HISS + transition-state theory with r2SCAN prefactors run on an O vacancy holding two H in amorphous In-Ga-Zn oxide (In:Ga:Zn = 3:1:1), mean over sites (remark: a learned potential made the glass; not checked against measurements) finished: log10 of the lowest-barrier hop rate per second, two H on metals → one H on metal + hydroxyl, charge 0, 100 °C = -6.8, log10 of the lowest-barrier hop rate per second, two H on metals → one H on metal + hydroxyl, charge 0, 250 °C = -1.0, log10 of the lowest-barrier hop rate per second, two H on metals → one H on metal + hydroxyl, charge 0, 400 °C = 2.2
HSE06 + transition-state theory with r2SCAN prefactors run on hydrogen–vacancy complex (one H in V_O) in low-density amorphous InGaZnO4 with ρ = 5.53 g/cm³, mean over sites (remark: a learned potential made the glass; not checked against measurements) finished: lg(k/s⁻¹) for the lowest-barrier H jump from metal to metal at 100 °C in charge state +1 = -5.8, lg(k/s⁻¹) for the lowest-barrier H jump from metal to metal at 250 °C in charge state +1 = -0.2, lg(k/s⁻¹) for the lowest-barrier H jump from metal to metal at 400 °C in charge state +1 = 2.8
r2SCAN + transition-state theory run on an interstitial H2 molecule in amorphous In-Ga-Zn oxide (In:Ga:Zn = 1:1:4), mean over sites beside voids (remark: a learned potential made the glass; not checked against measurements) finished: log10(Γ/s⁻¹) of the minimum-barrier H2 → H(metal) + hydroxyl transition, q = 0, T = 100 °C = 7.8, log10(Γ/s⁻¹) of the minimum-barrier H2 → H(metal) + hydroxyl transition, q = 0, T = 250 °C = 9.0, log10(Γ/s⁻¹) of the minimum-barrier H2 → H(metal) + hydroxyl transition, q = 0, T = 400 °C = 9.7
DD-PBE0 + transition-state theory with r2SCAN prefactors run on an O vacancy holding one H in amorphous Ga2O3, mean over sites (remark: a learned potential made the glass; not checked against measurements) finished: log10(k/s⁻¹) for the lowest-barrier M–H → hydroxyl conversion at 100 °C, q = +1 = -5.1, log10(k/s⁻¹) for the lowest-barrier M–H → hydroxyl conversion at 250 °C, q = +1 = 0.0, log10(k/s⁻¹) for the lowest-barrier M–H → hydroxyl conversion at 400 °C, q = +1 = 2.9